a free-standing (101) film of 6 cation layers cut from tetragonal (P42/nmc) Hf0.5Zr0.5O2, indexed on a 3.6 × 3.6 × 5.2 Å cell, Hf and Zr in alternate planes, bare, doped with 1 Y for Hf and 1 interstitial H per 45 Å² cell, dopants in the outermost cation layer by r2SCAN on r2SCAN+rVV10 geometries (remark: the same calculation in r2SCAN+rVV10 missed its lab check; the doped film is only metastable with the dopants in the middle) → Y seg. energy vs. mid-slab position (favourable when negative) -2.196 eV per Y